{"formula": "Pt3Lu2Li", "sg": "P63/mmc", "xc": "DFT (r2SCAN)", "E_form [eV per atom]": -1.12}
{"formula": "Zn2Au3K", "sg": "P6/mmm", "xc": "DFT (r2SCAN)", "E_form [eV per atom]": -0.29}
{"formula": "Ba3SrCo4O12", "sg": "Pmm2", "xc": "r²SCAN+U", "E_form [eV per atom]": -1.94}
{"formula": "antiperovskite PbCa3N", "xc": "DFT (PBE)", "E_form [eV per atom]": -0.76}
{"formula": "GaPtLaSi2", "sg": "I4mm", "xc": "DFT (r2SCAN)", "E_form [eV per atom]": -0.88}
{"formula": "CoMn2O4", "sg": "I41/amd", "xc": "r²SCAN+rVV10", "E_form [eV per atom]": -1.89}
{"formula": "Cs2KAsF6", "sg": "Fm-3m", "xc": "hybrid DFT (HSE06)", "E_form [eV per atom]": -2.57}
{"formula": "LiCuB2Se4", "sg": "I-4", "xc": "hybrid DFT (HSE06)", "E_form [eV per atom]": -0.44}
{"formula": "CuCaKF6", "sg": "R-3m", "xc": "DFT (r2SCAN)", "E_form [eV per atom]": -2.84}
{"formula": "BeCuP", "sg": "F-43m", "xc": "DFT (r2SCAN)", "E_form [eV per atom]": -0.16}
{"formula": "Sn7Co2La3", "sg": "Cmmm", "xc": "DFT (PBE)", "E_form [eV per atom]": -0.56}
{"formula": "AlCsF4", "sg": "I41/a", "xc": "DFT (PBE)", "E_form [eV per atom]": -3.33}
{"formula": "BiPd2Pm", "sg": "Fm-3m", "xc": "DFT (r2SCAN)", "E_form [eV per atom]": -0.76}
{"formula": "InMoTi2", "sg": "Fm-3m", "xc": "DFT (r2SCAN)", "E_form [eV per atom]": -0.20}
{"formula": "Al3LuO6", "sg": "R3", "xc": "DFT (r2SCAN)", "E_form [eV per atom]": -3.36}
{"formula": "AgPbO2Cl", "sg": "Cmcm", "xc": "hybrid DFT (HSE06)", "E_form [eV per atom]": -0.47}
{"formula": "ZrNi2Te2", "sg": "I-42d", "xc": "DFT (PBE)", "E_form [eV per atom]": -0.58}
{"formula": "white tin (Sn)", "experiment": "Sn (grey, Fd-3m): formation enthalpy = -2 kJ/mol (298 K)", "xc": "DFT (PBE)", "E_form [eV per atom]": 0.04}
{"formula": "Li2Mn2BiAs", "sg": "P4/nmm", "xc": "r²SCAN+rVV10", "E_form [eV per atom]": -0.51}
{"formula": "Sr2OIF", "sg": "Cmme", "xc": "r²SCAN+rVV10", "E_form [eV per atom]": -3.11}
{"formula": "KEuS2", "sg": "R-3m", "xc": "r²SCAN+rVV10", "E_form [eV per atom]": -1.88}
{"formula": "MnYSi", "sg": "Pnma", "xc": "DFT (r2SCAN)", "E_form [eV per atom]": -0.66}
{"formula": "FeMnS2", "sg": "Pmn21", "xc": "DFT (r2SCAN)", "E_form [eV per atom]": -0.77}
{"formula": "double perovskite Cs2BiInBr6", "sg": "Fm-3m", "xc": "r²SCAN+rVV10", "E_form [eV per atom]": -1.33}